We ran DFT (r2SCAN) on Ta$_{5}$Zn$_{18}$ (P4/mmm) and found that its net spin moment is 0.00 μB per atom. When L21 Co$_{2}$ZrAl (double counting: fixed, kelvin: 600) is calculated with PBEsol+DMFT at 600 K with a fixed double counting, the share of the density of states projected onto magnetic ions at the poorer gap edge in dynamical mean-field theory (0 if there is no gap or a wide band sets it) is 0.0 %. When NaSr$_{3}$BiO$_{6}$ (R$\bar{3}$c) is calculated with DFT (r2SCAN), the energy released on CO$_{2}$ uptake is 2.13 eV per molecule and the CO$_{2}$ uptake by weight in the first reaction step is 14.9 %. We ran DFT (r2SCAN) on CuMnF6 (P2/c) and found that its average volume per atom is 11.6 Å³/atom. We ran derived from diffusion Monte Carlo on cohesion (with LDA's fixed nodes, against r2SCAN+rVV10) on AsSeI (C2/m) and found that its decrease in cohesive energy E$_{coh}$ with diffusion Monte Carlo (DMC) is 0.26 eV/atom. We ran r2SCAN+rVV10 on Cs3Cu7Se6 (Cm) (no spin) and found that its crystallographic density D$_{x}$ is 5.91 g/cm³, its cohesive energy is 3.56 eV/atom and its DOS(E$_{F}$) is 0.433 per eV per atom. When (H3O)Cl·H2O (P21) is calculated with r2SCAN+rVV10, the crystallographic density D$_{x}$ is 1.45 g/cm³, the formation energy with respect to competing phases is 18 meV atom⁻¹ and the cohesive energy is 3.33 eV/atom. In experiments on HCl(H2O)2 (solid, P21/c), the density is 1.46 g/cm³. We ran DFT (r2SCAN) on Mn$_{2}$Fe$_{2}$Se$_{5}$ (I$\bar{4}$) and found that its net spin moment is 0.00 μB per atom.